Fd-3m Ge_(1−x)Te_x with x = 1.85% (8.1×10²⁰ substitutional Te atoms per cm³), neutral impurities periodically arranged on sites of -43m symmetry, cell dimensions from r2SCAN for the undoped crystal | r2SCAN meta-GGA (remark: not checked against measurements) | ⟨dNN⟩ around Te: 2.709 angstrom | distance of Te from the ideal lattice position: 0.00 angstrom | average distance from the original host atom to its nearest neighbors before substitution: 2.458 angstrom
amorphous Al₂O₃ with a surface OH density of 7.2 nm⁻², surface Al atom (bonded to 6 O; 3.6 Å below the adsorbate-free surface's top heavy atom) beside reacted F2 (split into 2 × F (on Al)), θ = 0.90 nm⁻² | r2SCAN ΔSCF on r2SCAN+rVV10 geometries (remark: its lab check passed, but had no case like this; one small patch, and a learned potential made the glass; the surface is metastable, as it has a lower form; its calibration, in a metal, may not carry over; other products may be lower) | EB(Al 2p3/2) (adsorbate-free surface E_vac = 0, calibrated to one experimental line): 79.52 eV
wurtzite ZnO (P63mc), Cd on Zn's site, neutral, 1e20 defects/cm³, averaged over directions | r2SCAN + T-matrix and Boltzmann transport (remark: this method missed its lab check) | κ_lat at 300 K with the defects modeled as pure mass disorder: 41.7 W/(m K) | κL (300 K, defect IFC perturbation only): 40.5 W/(m K)
fluorinated m-ZrO₂(1̄11) with 18.0 F/nm², reaction Zr(OCH3)* + 3 F* → Zr vacancy + ZrF3(OCH3)(g) at a top Zr atom (originally bonded to already come out onto the surface, 6.4 Å from its site, and has 6 F), rebuilt surface, 1.33 nm² simulation cell | ωB97M-V//r2SCAN+rVV10 (remark: not checked against measurements; includes a rearrangement of the surface; the surface has many rebuilt forms, and lower ones may exist; the surface is metastable, as it has a lower form) | desorption energy (E_des) of the etch product: 2.87 eV
the reaction SiI3* → SiI2* + I* on Si-terminated tetragonal WSi2(112) | RPBE//rev-vdW-DF2 (remark: not checked against measurements; a pose with a barely broken bond is lower) | energy change of the surface reaction, each species adsorbed on its own: -0.44 eV
amorphous In-Zn-O with In:Zn = 2:1, O atom (bonded to 2 In and 1 Zn; 3.84 Å from the defect) at an O vacancy (charge 0; the missing O was bonded to 3 In; nearest metals In at 1.4 Å, In at 2.1 Å, In at 2.4 Å, In at 3.3 Å and In at 3.3 Å) | r2SCAN meta-GGA (remark: such values missed their lab check; a learned potential made the glass) | ¹⁷O QCC (C_Q): 4.72 MHz | η (EFG): 0.34
otherwise H-covered Si(001)-2×1 with rebonded SB steps, reaction GeH4(g) → GeH3* + H* (dissociative adsorption) at the two atoms of the upper terrace's last dimer (bare Si and bare Si), 4.73 nm² cell | rev-vdW-DF2//r2SCAN+rVV10 (remark: not checked against measurements) | ΔE_ads before reaction (negative if bound): -0.22 eV | energy of reaction, from isolated reactants to product: -2.20 eV
Ta(NMe2)5 adsorbed on α-cristobalite SiO2(101) with 4.9 Si-CH3 per nm², molecular adsorption, coverage 0.61 nm⁻² | RPBE-D3//r2SCAN+rVV10 (remark: not checked against measurements) | adsorption energy E_ads (negative = exothermic): -0.65 eV
the gas-phase reaction GeMe4 + H2S → GeMe3(SH) + CH4 | transition-state theory on ωB97M-V//PBE0-D3(BJ) (remark: not checked against measurements; the barrier from the reactants' complex may be much higher) | log10 of the rate per molecule in s⁻¹ at a co-reactant partial pressure of 100 Pa and 200 °C: -19.5 | log10 of the rate per molecule in s⁻¹ at a co-reactant partial pressure of 100 Pa and 300 °C: -15.5 | log10 of the rate per molecule in s⁻¹ at a co-reactant partial pressure of 100 Pa and 400 °C: -12.6
free pair of neutral sulfur and manganese atoms, lowest-energy state found, with respect to the isolated atoms | scalar-relativistic ωB97M-V (remark: not checked against measurements) | energy relative to the separated atoms at R = 0.5 Å: 814.2 eV | energy relative to the separated atoms at R = 0.6 Å: 475.8 eV | energy relative to the separated atoms at R = 0.7 Å: 285.5 eV | energy relative to the separated atoms at R = 0.8 Å: 166.7 eV | energy relative to the separated atoms at R = 0.9 Å: 99.17 eV | energy relative to the separated atoms at R = 1 Å: 61.37 eV
CH₂OH on Rh(111) with 6.0 preadsorbed CO per nm², 1.01 nm² surface supercell | rev-vdW-DF2 | adsorbate net charge from Bader charge analysis: 0.04 e | ΔWF on adsorption: -0.44 eV | ω_max of the adsorbate (harmonic): 3401 cm^-1
monoclinic HfO₂, Os at the Hf position, μ_tot(q = -2) = 0 μB, μ_tot(q = -3) = 1 μB | r2SCAN meta-GGA (remark: a lower electronic state was found; one charge is never the lowest (negative U); one vibration describes it poorly; from an extrapolated curve; such values missed their lab check) | mean number of phonons emitted (Huang–Rhys factor) on relaxing in charge state -3 from the charge -2 geometry: 120
amorphous organosilicate dielectric (SiCOH) averaging 0.67 methyl groups per silicon atom (simulated as Si₂₇C₁₈O₄₅H₅₄), reaction Si-CH3 + HCl → Si-Cl + CH4 of one molecule with one Si-CH3 bond, molecule-free starting structure, one bond selected as typical: 1.84 Å long, 3 O and 1 C on the Si to be attacked, 3 H and 1 Si on the outgoing C, whose other bonds lie at 107°, 112° and 113° to it | r2SCAN+rVV10 (remark: the glass is a bond-switching model) | Bader charge on Si at the site of attack: 3.15 e | atoms-in-molecules (AIM) net charge of the leaving carbon: -0.76 e
adsorbate-free Co(0001) surface, ordered monolayer of the thiol C8H18S (R-SH → RS* + ½ H2, R = octyl), surface density 5.44 molecules per nm², 2 in each cell | BEEF-vdW on rev-vdW-DF2 geometries (remark: this kind of calculation missed its lab check; such changes were mostly too negative) | work function difference (coated minus uncoated): -1.52 eV
NbC (Fm3̄m, #225), Co diffusion by exchange with a vacancy, occupying the Nb lattice site, associated with a missing Nb atom | RPBE on r2SCAN geometries (remark: not checked against measurements; the ideal crystal is unstable in this method; a lower path may be missing; activation energies built on it missed their lab check) | activation energy for migration in three dimensions: 3.56 eV | energy of the highest solute–vacancy exchange transition state above the lowest-energy solute–vacancy pair: 1.00 eV
polar Pca2_1 HfO₂(001) slab between the N faces of two WN(0001) electrodes shorted together, monodomain ferroelectric 8 cation layers thick, NiAs-phase WN strained to be commensurate with it, sharp interfaces, zero of polarization at cubic fluorite | TASK on r2SCAN+rVV10 geometries (remark: the same calculation in r2SCAN+rVV10 missed its lab check; the electrode is strained by up to 6.7%; an electrode reconstructed; includes any change in the interface's bonding) | Φn(P away from electrode) − Φn(P toward electrode): -2.81 eV
LaAu₂Si₂ (I4/mmm, #139), geometry optimized at the r²SCAN level | LAK | average carrier speed at the Fermi level: 8.63 ×10⁵ m/s
Si3N4 (P63/m), cleavage through a sheet of interstitial H in the (10-10) plane, β-Si3N4-type structure, 4.53 H per nm² or 1 per primitive cell of the plane, neutral cell, cut between atomic planes 1.24 Å apart, with Si outermost on both sides, with H in the crystal before cleaving | r2SCAN meta-GGA | net Bader charge of hydrogen: 0.41 e | d_min(H-N): 1.04 angstrom | μ(H): 0.03 Bohr magnetons | dilation normal to the plane of the sheet: 0.00 angstrom
Cu at the (10-13)[1-210] symmetric tilt grain boundary in hcp Ru, 1.5 solute atoms per nm² | r2SCAN meta-GGA (remark: this method missed its lab check) | energy change on moving the solute from its most stable bulk Ru site to the most stable segregation site (negative if bound): -0.60 eV
the asymmetric 46.8° grain boundary (1 -12 8)/(14 -3 2) (Σ19) in bcc Mo | r2SCAN meta-GGA (remark: not checked against measurements) | excess energy of the grain boundary per unit area: 2.3 J/m^2
gaseous Fe(CO)⁺, quartet, cation of: carbonyliron | ωB97X-D3(BJ) | d(Fe–C): 1.935 angstrom
adsorption layer of C₆H₆ on the (021) facet of TiSi₂ (C49 phase, silicon termination, cell edges a < c < b), 1.9 nm² surface supercell | rev-vdW-DF2 (remark: not checked against measurements; at best metastable in rev-vdW-DF2) | coverage-averaged adsorption energy at 2.6/nm², per adsorbate, negative when stable: -0.41 eV
the gas-phase dissociation NiCl(OH) → Ni(OH) + Cl | B2GP-PLYP-D3(BJ)//ωB97X-D3(BJ) (remark: not checked against measurements; spin-contaminated; an electronic state is unsure) | D_0: 4.52 eV
gas-phase reaction ZnEt2(NHMe2) → ZnEt2 + HNMe2 | ωB97M-V//PBE0-D3(BJ) (remark: not checked against measurements) | BDE_298: 43.5 kJ/mol | ΔG_rxn at 298 K and 1 bar: -4 kJ/mol | ΔG_rxn at 500 K and 1 bar: -39 kJ/mol | ΔG_rxn at 700 K and 1 bar: -73 kJ/mol
the aqueous cleavage of the Si-Cl bond of Si(SiH3)3-Cl (a cluster model of silicon after a halogen's etch) by F⁻, 2 further explicit waters, etchant at 1 mol/L, associative path | ωB97M-V/SMD//B3LYP-D4 (remark: this method missed its lab check) | electronic energy of the reactant complex relative to the isolated reactants: -32.1 kJ/mol | electronic energy change on forming the intermediate adduct from the isolated reactants: -100.1 kJ/mol | Eel(product complex) − Eel(separated reactants): -108.9 kJ/mol
the gas-phase dissociative ionization e⁻ + BCl(NEtMe) → BCl⁺ + NEtMe + 2 e⁻ | PBE0-D3(BJ)//ωB97X-D3(BJ) (remark: not checked against measurements) | thermodynamic threshold energy at 0 K: 13.56 eV
reaction CoCp(CO)2(g) + 2 AlH(CH3)2(g) → CoAl(s) + AlCp(g) + 1/2 C2H4(g) + 2 CO(g) + 3 CH4(g) | optB88-vdW//rev-vdW-DF2 (remark: this method missed its lab check, putting depositions too far uphill) | reaction energy from total electronic energies: -1.00 eV | reaction free energy at 200 °C with each gas at 1 bar: -2.57 eV | reaction free energy at 300 °C with each gas at 1 bar: -2.92 eV | reaction free energy at 400 °C with each gas at 1 bar: -3.24 eV
t-Hf₀.₅Zr₀.₅O₂:Lu (P42/nmc) with 12.5% Lu on the cation sublattice and 3.12% charge-compensating V_O on the O sublattice, cell and ions relaxed to zero stress, single Hf₁₄Zr₁₄Lu₄O₆₂ SQS cell | r2SCAN meta-GGA (remark: the same calculation in r2SCAN+rVV10 missed its lab check) | εr^S (static, mean): 32.6 | smallest principal static relative permittivity, strain-clamped: 25.2 | intermediate principal static dielectric constant (strain-clamped): 35.2 | highest principal component of the static clamped-strain permittivity: 37.5
HCl-mediated Si–O bond scission in the SiO₂ model cluster Si(OH)₃-OSiH₃ in water, direct mechanism without adduct formation, not the lowest-energy route found, 3 extra explicit waters, 1 mol L⁻¹ pre-associated etchant | r2SCAN-D4/SMD//B3LYP-D4 (remark: this method missed its lab check) | Gibbs free energy barrier at 25 °C (largest rise from the reactants or any preceding minimum): 97.8 kJ/mol
aqueous conversion of [Cd(HPO4)(H2O)5] (distorted octahedral, singlet, ligand bound by 1 phosphoryl O, protonated at phosphoryl O) to [Cd(HPO4)(H2O)6] (capped trigonal prismatic, singlet, ligand bound by 1 phosphoryl OH, protonated at coordinated phosphoryl O), balanced by liquid water; ligand, in any protonation state: phosphate | PBE0-D3(BJ)/SMD//B3LYP-D4 with no outer waters (remark: not checked against measurements) | ΔG°(25 °C): 17.8 kJ/mol
a-In–Ga–Zn–O with cation ratio In:Ga:Zn = 2:1:2, In atom (neighbours O at 2.09, 2.11, 2.13, 2.16 and 2.19 Å; nearest metal Zn at 3.03 Å; 4.77 Å from the defect) at an O vacancy (charge +1; the missing O was bonded to 2 Ga and 1 Zn; nearest metals Ga at 1.7 Å, Zn at 2.0 Å, Ga at 2.3 Å, Zn at 3.0 Å and In at 3.1 Å) | r2SCAN meta-GGA (remark: not checked against measurements; a learned potential made the glass; it may ionize in a larger cell; this method's Ga and In couplings were 30 to 70% too small in two measured radicals; the isotropic part lacks core polarization; this form is never the stable one in HSE06) | ¹¹⁵In isotropic hyperfine coupling constant: 208 MHz | ¹¹⁵In A-tensor principal value (smallest by absolute value): 204 MHz | second-strongest principal hyperfine coupling to the indium-115 nucleus: 204 MHz | ¹¹⁵In A-tensor principal value (largest by absolute value): 216 MHz
the gas-phase reaction Al(CH3CH(CH3)O)(CH3)2 + SiH3OSiOSiH3 → Al(Si(CH3)(OSiH3)2)(CH3CH(CH3)O)(CH3), second reactant: a molecular model of a twofold Si, which is a silylene; surface modeled: silica | ωB97X-D3(BJ) | r(Al–C) of the reacting bond in the first reactant: 1.95 angstrom | Al-C Mayer BO (reacting bond, reactant 1): 1.08 | Al partial charge in the first reactant (Hirshfeld scheme): 0.61 e